Calculated properties

At the DFT-LDA level, wurtzite AlN doped with 25% B on the cation sites (0 GPa, Al36B12N48 quasirandom supercell, single configuration, one polar domain) (remark: the same calculation in r2SCAN+rVV10 missed its lab check) shows a piezoelectric strain constant d33 of 4.4 pm/V, a piezoelectric strain constant d31 of -2.4 pm/V, a piezoelectric strain constant d15 of -1.9 pm/V and a substrate-clamped piezoelectric response d33,f along c of 2.92 pm/V.

According to transition-state theory on rev-vdW-DF2//r2SCAN+rVV10, the etch step *IrBr2 + *Br → IrBr3(g) (the Ir is an adatom, and takes Br from the terrace) on Ir(111) with 3.9 Br per nm² on its terrace (1.02 nm² cell) (remark: not checked against measurements; a higher saddle may lie on the way; the products lie above the transition state; the saddle may be that of another motion) has a log10 of the rate constant for crossing the barrier (in s⁻¹) at 25 °C of 10.0, a log10 of the rate constant for crossing the barrier (in s⁻¹) at 250 °C of 11.0 and a log10 of the rate constant for crossing the barrier (in s⁻¹) at 600 °C of 11.5.

At the rev-vdW-DF2 level, the reaction NiCl* → Ni* + Cl* on Al/Ni-terminated NiAl(110) precovered with 7.5 AlCl per nm² (in-plane cell area 0.94 nm²) (remark: this method missed its lab check on clean surfaces' barriers; the layer rearranges into a higher form than its reference, and a lower one may exist; the barrier may be far too high, as the top wasn't joined to the reactant; no saddle, as the path falls straight to the products) shows a barrier along the proposed path, relative to the adsorbed reactant of 0.74 eV.

According to GGA-PBEsol, monoclinic (P21/c) HfO2 with Al on 6.25% of the cation sites and Nb on 6.25% of the cation sites (stress-free, one quasi-random Hf28Al2Nb2O64 cell) has a mean strain-clamped static permittivity, electronic plus ionic of 19.3, an ε_min^S (static, smallest principal value) of 15.9, a second-largest principal static permittivity at constant strain of 20.1 and a largest principal static dielectric constant at fixed strain of 21.9.

According to r2SCAN+rVV10, NH3 adsorbed on aminated monoclinic HfO2(001), with 3.8 bridging NH2 and 3.8 bridging OH per nm² (molecular adsorption, coverage 0.95 nm⁻²) (remark: the surface is metastable, as it has a lower form) has a q_ads (Bader, net) of 0.06 e and a vacuum level shift ΔE_vac due to adsorption of -0.60 eV.

According to transition-state theory on RPBE//r2SCAN+rVV10, the reaction GeH4(g) → GeH3* + H* (dissociative adsorption) at the two atoms of one dimer (bare Si and bare Si) on clean Si(001)-2x1, one subsurface As just under the site (A = 2.36 nm² per surface cell) (remark: r2SCAN+rVV10 missed its lab check on barriers; its electronic state is in doubt) has a log10(rate/s⁻¹) per free site from the gas at 1 Torr, 400 °C of -0.7, a log10(rate/s⁻¹) per free site from the gas at 1 Torr, 600 °C of 0.2, a log10(rate/s⁻¹) per free site from the gas at 1 Torr, 800 °C of 0.7 and a log10(rate/s⁻¹) per free site from the gas at 1 Torr, 1000 °C of 1.2.

At the r2SCAN meta-GGA level, a-In-Ga-O (In:Ga = 2:1) containing an O_i defect (site with a peroxide configuration at q = 0, O–Ga and O–In bonds of 1.90 and 2.28 Å on one O and 1.89 and 2.48 Å on the other, respectively) (remark: a learned potential made the glass; not checked against measurements, and a related check on crystals missed; one site in one model) shows an ε(0/2-) − Ev of 0.82 eV.

According to r2SCAN meta-GGA, an O atom (bonded to 2 Ti at 2.02 to 2.19 Å and 2 Zr at 2.14 to 2.23 Å; 1.6 Å into the orthorhombic Hf0.5Zr0.5O2 from the electrode's outer plane that the polarization points away from) in a stack of orthorhombic Hf0.5Zr0.5O2 thin film between (111)-oriented TiN electrodes, with 5.6 additional oxygen atoms per square nanometer (remark: one small model of the interface; the oxide has a head-to-head domain wall) has a ground-state net Bader charge on the oxygen atom of -1.35 e and an increase in electron population on the core-hole atom from states within about 1 eV of the Fermi energy of -0.01.

At the HSE06-D3(BJ)//r2SCAN+rVV10 level, the reaction O-H* + AsH3 → O-AsH2* + H2 on amorphous SiO2 with a methylated surface, used as a model of SiOCH, having 2.8 Si-CH3 and 1.4 OH per square nanometer (A = 1.45 nm² per cell) (remark: r2SCAN+rVV10 missed its lab check on barriers; one patch of a glass that a learned potential made; the slab may have a lower form) shows an activation barrier from the adsorbed state of 2.83 eV and a transition-state energy relative to the separated reactants of 2.33 eV.

According to PBE0-D3(BJ), gaseous NbF2 has a Nb-F bond length (central atom to ligand) of 1.872 angstrom, an IAO atomic charge at the Nb centre of 1.01 e and a Bader partial charge on the Nb centre of 1.42 e.

According to scalar-relativistic MP2, an isolated pair of neutral Ne and Ba atoms (lowest electronic state found, relative to the separate atoms) (remark: not checked against measurements) has a pair potential V(r) at r = 0.6 Å of 626.6 eV, a pair potential V(r) at r = 0.7 Å of 387.6 eV, a pair potential V(r) at r = 0.8 Å of 238.0 eV, a pair potential V(r) at r = 0.9 Å of 147.3 eV, a pair potential V(r) at r = 1 Å of 93.64 eV and a pair potential V(r) at r = 1.1 Å of 61.69 eV.

At the LAK on r2SCAN geometries level, a Ga atom (bonded to 4 O; 3.00 Å from the defect) at interstitial H (charge -1; as H on metal; nearest metals Zn at 1.7 Å, In at 1.8 Å, Ga at 3.0 Å, Zn at 3.0 Å and Ga at 3.5 Å) in InGaZnO4 (amorphous, quench rate = 270 K/ps) (remark: such values missed their lab check; a learned potential made the glass; usually not the lowest form at this charge) shows a C_Q(⁷¹Ga) of 12.1 MHz.

At the rev-vdW-DF2 level, interstitial P in the subsurface of Al-terminated RuAl(100) (1.4 P nm⁻², minimum-energy site for 2.15 Å ≤ depth ≤ 4.3 Å) (remark: this method missed its lab check on pure metals; metastable, as a structure with a displaced host atom lies over 1 eV lower) shows a P absorption energy E_abs referenced to gas-phase PH3 − 3/2 H2 (negative values are exothermic) of 2.62 eV and an energy relative to adsorbed P of 4.05 eV.

According to RPBE + defect scattering theory, Cl at an interstitial site in orthorhombic AlZr (Cmcm, no. 63) (remark: not checked against measurements) has an orientationally averaged specific residual resistivity (dilute limit) of 27.0 μΩ cm per at.%.

According to ωB97M-V//ωB97X-D3(BJ), the gas-phase dissociative ionization e⁻ + Zr(NHMe)4 → Zr(NHMe)3⁺ + NHMe + 2 e⁻ (remark: not checked against measurements) has an Eth (thermochemical, 0 K) of 9.29 eV.

At the r2SCAN meta-GGA level, the intrinsic Frank partial in cubic indium(III) arsenide (F-43m, no. 216) (1/3⟨111⟩ partial dislocation, line along ⟨110⟩, fault in the (111) plane, core configuration of lowest energy found, periodic dipoles with 16 Å between cores) (remark: the same calculation in HSE06 missed its lab check; the cell has little or no gap, so it may not be converged; bands overlap or are partly filled) shows an E_HOMO − E_VBM(bulk) over both dislocation cores, with bulk Eg = 0.08 eV of 0.33 eV and a LUMO energy above the bulk valence-band edge, both cores considered, with a bulk bandgap of 0.08 eV of 0.33 eV.

According to GGA-PBEsol, graphene-supported Pd_5 cluster (unreacted adsorbed state) (remark: the same calculation in r2SCAN+rVV10 missed its lab check) has an energy of the heaped or upright form less the flat-lying form of -1.13 eV.

At the r2SCAN-D4/SMD//B3LYP-D4 level, the reaction of the HF2⁻ anion with SiH(GeH3)(OH)–GeH3 (model compound for SiGe) that cleaves the Si–Ge linkage in water (3 extra explicit H2O, [etchant] = 1 M, associative pathway) (remark: this method missed its lab check; a lower path may exist; ωB97M-V's barriers for Ge and SiGe are far above those from measured etch rates) shows a ΔG‡ at 25 °C (maximum rise in G from the reactants or any prior minimum) of 44.8 kJ/mol and a log10 k (Eyring, per bond, k in s⁻¹, 25 °C, 1 M etchant) of 4.9.

According to HSE06 on r2SCAN+rVV10 geometries, wurtzite GaN doped with 4.17% Yb on the cation sites (σ = 0, Ga46Yb2N48 SQS (one configuration), homogeneous P reversal, wurtzite → h-BN-like → inverted wurtzite) (remark: not checked against measurements) has an energy barrier to polarisation reversal, ΔEb of 455.7 meV per formula unit.

According to PBEsol + Boltzmann transport with a constant mean free path, orthorhombic Sn2Lu (Cmcm, no. 63) (r²SCAN geometry, c < a < b setting) (remark: the same calculation in r2SCAN missed its lab check; the mean Hall coefficient's sign depends on the scattering that is assumed) has a low-field Hall coefficient R0 for H ∥ a at T = 295 K of 0.561 ×10⁻¹⁰ m³/C, an ordinary Hall coefficient R0 at 295 K in a weak field parallel to b (negative for electron-like carriers) of -0.450 ×10⁻¹⁰ m³/C, a normal Hall coefficient at 295 K in a weak magnetic field parallel to c (negative for n-type conduction) of 0.160 ×10⁻¹⁰ m³/C and a 295 K ordinary Hall coeff. (low field, avg. over directions, − for electrons, + for holes) of 0.090 ×10⁻¹⁰ m³/C.

At the ωB97M-V with measured sublimation enthalpies level, the reaction Rh(Me-amd)(CO)2(g) + 3 O2(g) → Rh(s) + 4 CO2(g) + 2 HCN(g) + 7/2 H2(g) (Me-amd: N,N'-dimethylacetamidinate) (remark: this method missed its lab check) shows a reaction enthalpy at 298 K of -11.11 eV.

According to ωB97M-V/C-PCM//B3LYP-D4, the aqueous cleavage of the Si-Si bond of Si(OH)3-SiH3 (a cluster model of silicon) by OH⁻ (3 further explicit waters, etchant at 1 mol/L, associative path) (remark: this method missed its lab check) has a ΔGPC relative to isolated reactants (T = 25 °C) of -121.2 kJ/mol.

According to RPBE ΔSCF on r2SCAN+rVV10 geometries, a surface Ru atom (bonded to 9 Ru, and to Cl of the adsorbate; level with the adsorbate-free surface's top heavy atom; one of 6 alike) beside intact adsorbed TiCl4 on clean Ru(0001) (adsorbed at a surface density of 0.99 × 10¹⁴ per cm²) (remark: its lab check passed, but had no case like this) has a Ru 3d5/2 core-level binding energy (CLBE, Fermi-level reference, aligned to one measured peak) of 279.69 eV and a ruthenium 3d5/2 core-electron binding energy shift (ΔCEBE) from the same level in the substrate of -0.31 eV.

At the LAK + Landauer transport level, the hcp Ru(0001) / C11b Re2Al(103) junction (listed bottom to top, 18:6 surface-cell match, strain ≤ 2.8%, close-packed rows parallel) (remark: the same calculation in r2SCAN missed its lab check on sharp joins of pure metals; an idealized interface; a lower structure may exist) shows a specific resistance (resistance × area) of 1.62 fΩ m², a ⟨R⟩ for electrons impinging from the bottom Ru lead of 78.4 %, a ⟨R⟩ from the top Re2Al side of 39.3 % and a specific Landauer conductance (per unit area) of 0.3633 ×10¹⁵ S/m².